First-principles data

crystal & symmetry & system & functional & remark & defect formation energy [eV] \\
\hline
hexagonal BaSb & P-62m & neutral Ba vacancy (site 2 of 2), 36-atom cell, Ba-rich & DFT-PBEsol & - & 4.0 \\
NbCo4Ag & F-43m & neutral H interstitial, 24-atom cell, from the pure elements & r2SCAN+rVV10 & - & 0.4 \\
In3Al2N3As2 & Cm & neutral N vacancy (site 2 of 3), 30-atom cell, from the pure elements & DFT-HSE06 & doubtful: it includes the strain energy of another functional's geometry & 2.3 \\
rhombohedral Bi3SnLa8Te4 & R-3m & neutral La vacancy (next to 3 Bi and 3 Te), 32-atom cell, from the pure elements & PET-OMat-S (machine-learned potential) & - & 2.5 \\
orthorhombic K2HN3C3O3 & Cmcm & neutral interstitial H, 24-atom cell, from the pure elements & SevenNet-0+D3(BJ) (machine-learned potential) & doubtful & 0.0 \\
orthorhombic Al2InN3 & Imm2 & neutral H interstitial, 54-atom cell, from the pure elements & DFT-r2SCAN & - & 2.0 \\
tetragonal InZn2LaMg & I-4m2 & neutral La antisite on the In site, 25-atom cell, from the pure elements & optB88-vdW & doubtful: it includes the strain energy of another functional's geometry & 1.7 \\
rhombohedral Hf2CN & R3m & neutral N antisite on the C site, 28-atom cell, from the pure elements & OFR2 & doubtful: it includes the strain energy of another functional's geometry & -2.4 \\
orthorhombic ordered Hf0.5Zr0.5Cu3 & Pmm2 & neutral Cu vacancy (site 3 of 4), 32-atom cell, from the pure elements & DFT-HSE06 & doubtful: it includes the strain energy of another functional's geometry & 0.8 \\
rhombohedral Y3MgBa3Se8 & R-3m & neutral Mg antisite on the Se site (6-fold site), 30-atom cell, from the pure elements & PET-OMAD-S (machine-learned potential) & - & 6.3 \\
monoclinic Al8CuMoTa & Cm & neutral Mo antisite on the Al site (next to 7 Al, 3 Cu and 2 Mo), 33-atom cell, from the pure elements & r2SCAN+SOC & - & 0.9 \\
tetragonal InZnAu4Sr & I-4m2 & neutral O interstitial, 28-atom cell, from the pure elements & DFT-r2SCAN & - & -1.3 \\